* CsSc$_{3}$Ta$_{2}$W$_{2}$O$_{16}$ (P2/c): r2SCAN crystallographic density D$_{x}$ 6.70 g/cc, formation energy ΔE$_{cp}$ relative to the most competing phases 22 meV atom⁻¹, cohesive energy (E$_{coh}$) 6.83 eV per atom
* Rh$_{2}$HfSn (I4/mmm): r2SCAN crystallographic density D$_{x}$ 12.52 g/cc, cohesive energy (E$_{coh}$) 5.96 eV per atom, density of states at the Fermi level 0.296 per eV per atom
* Y$_{4}$HfN$_{5}$ (R-3m): r2SCAN crystallographic density D$_{x}$ 7.20 g/cc, formation energy ΔE$_{cp}$ relative to the most competing phases 42 meV atom⁻¹, cohesive energy (E$_{coh}$) 6.62 eV per atom, density of states at the Fermi level 0.12 per eV per atom
* Y$_{2}$ThNi$_{2}$ (Immm): r2SCAN crystallographic density D$_{x}$ 7.67 g/cc, formation energy ΔE$_{cp}$ relative to the most competing phases -8 meV atom⁻¹, cohesive energy (E$_{coh}$) 5.03 eV per atom, density of states at the Fermi level 0.83 per eV per atom
* KLiAgSbS$_{4}$ (P-42$_{1}$m): r²SCAN+rVV10 crystallographic density D$_{x}$ 3.49 g/cc, formation energy ΔE$_{cp}$ relative to the most competing phases 4 meV atom⁻¹, cohesive energy (E$_{coh}$) 3.36 eV per atom
* Nb$_{3}$Te$_{4}$ (P6$_{3}$/m): r2SCAN crystallographic density D$_{x}$ 7.07 g/cc, formation energy ΔE$_{cp}$ relative to the most competing phases -41 meV atom⁻¹, cohesive energy (E$_{coh}$) 4.61 eV per atom, density of states at the Fermi level 0.48 per eV per atom
* Bi$_{7}$AlSi$_{8}$O$_{28}$ (C2): B3LYP crystallographic density D$_{x}$ 6.02 g/cc, formation energy ΔE$_{cp}$ relative to the most competing phases 81 meV atom⁻¹
* BaSrY$_{26}$Zn$_{5}$S$_{23}$ (P4/mmm): r2SCAN crystallographic density D$_{x}$ 4.77 g/cc, formation energy ΔE$_{cp}$ relative to the most competing phases 39 meV atom⁻¹, cohesive energy (E$_{coh}$) 5.24 eV per atom, density of states at the Fermi level 0.34 per eV per atom
* Sr$_{2}$La$_{2}$Se$_{5}$ (P-3m1): r²SCAN+rVV10 crystallographic density D$_{x}$ 4.91 g/cc, formation energy ΔE$_{cp}$ relative to the most competing phases 113 meV atom⁻¹, cohesive energy (E$_{coh}$) 5.14 eV per atom
* LaRuGe (P2$_{1}$/c): r2SCAN crystallographic density D$_{x}$ 7.97 g/cc, formation energy ΔE$_{cp}$ relative to the most competing phases 77 meV atom⁻¹, cohesive energy (E$_{coh}$) 5.37 eV per atom, density of states at the Fermi level 0.36 per eV per atom
* GaS (C2/m): r2SCAN crystallographic density D$_{x}$ 3.67 g/cc, formation energy ΔE$_{cp}$ relative to the most competing phases 34 meV atom⁻¹, cohesive energy (E$_{coh}$) 3.64 eV per atom; vs expt.: GaS (P63/mmc): density = 3910 kg/m³
* K16Hg5Te8 (P4/mmm): r²SCAN+rVV10 crystallographic density D$_{x}$ 4.02 g/cc, formation energy ΔE$_{cp}$ relative to the most competing phases 29 meV atom⁻¹, cohesive energy (E$_{coh}$) 2.29 eV per atom
* ZrAl$_{2}$Ge (I4/mmm): r2SCAN crystallographic density D$_{x}$ 5.23 g/cc, formation energy ΔE$_{cp}$ relative to the most competing phases 36 meV atom⁻¹, cohesive energy (E$_{coh}$) 4.66 eV per atom, density of states at the Fermi level 0.40 per eV per atom
* ZrNTe (R-3m): r2SCAN crystallographic density D$_{x}$ 6.03 g/cc, formation energy ΔE$_{cp}$ relative to the most competing phases 52 meV atom⁻¹, cohesive energy (E$_{coh}$) 5.57 eV per atom, density of states at the Fermi level 0.41 per eV per atom
* Ru$_{3}$IrSi$_{4}$ (Im-3m): r2SCAN crystallographic density D$_{x}$ 10.01 g/cc, cohesive energy (E$_{coh}$) 6.13 eV per atom, density of states at the Fermi level 0.497 per eV per atom
* Ti$_{4}$O$_{5}$ (I4/m): r2SCAN crystallographic density D$_{x}$ 5.00 g/cc, cohesive energy (E$_{coh}$) 6.61 eV per atom, density of states at the Fermi level 0.391 per eV per atom